Calculated properties

With hybrid DFT (HSE06), we obtain for RbAg2SbS4 in P3221 a calculated direct gap Eg^dir of 1.86 eV and a calculated SOC-corrected band gap of 1.73 eV.
With DFT (r2SCAN), we obtain for a Nb2OsTc(110) slab in Fm-3m, cubic a surface energy σ of 2.47 J m⁻².
Calculations on Al9Co2 in P2_1/c, monoclinic with DFT (r2SCAN) yield a cell volume per atom of 14.7 Å^3/atom.
Calculations on Pt7Ru in Fm-3m, cubic with DFT (LDA) yield a shear modulus μ of 92 GPa and a Young's modulus E of 252 GPa.
With a search for surface states (r²SCAN+rVV10, from the crystal's gap and with no slab), we obtain for AgAs2In3Se2 in P-4m2, tetragonal (remark: with no slab calculated) a calculated band gap of the surface at the semilocal level of 0.00 eV.
With r²SCANh, we obtain for In31N32Pb in Pm-3m, cubic a ΔEf of 0.12 eV per atom.
Calculations on Ga2Ho3Ni6 in Im-3m, cubic with DFT (r2SCAN) yield a density of 9.64 g/cm3, a formation energy with respect to competing phases of -19 meV per atom and a N(EF) of 0.61 per eV per atom.
Calculations on Re3Ti in Immm, orthorhombic with DFT (r2SCAN) yield a density of 16.99 g/cm3, a formation energy with respect to competing phases of 56 meV per atom, a crystal binding energy relative to isolated atoms of 7.11 eV per atom and a N(EF) of 0.61 per eV per atom.
Calculations on BCsS2 in Immm, orthorhombic with DFT (r2SCAN) yield a cell volume per atom of 31.4 Å^3/atom.
With DFT (r2SCAN), we obtain for a GaInTe3(110) slab in Cc, monoclinic (remark: may be polar) a surface energy σ of 0.39 J m⁻².
Calculations on Zr2Se2S in C2/m with r²SCAN+rVV10 yield a ΔEf of -1.69 eV per atom.
Calculations on DyZnGa in P63/mmc with DFT (r2SCAN) yield a ΔEf of -0.65 eV per atom.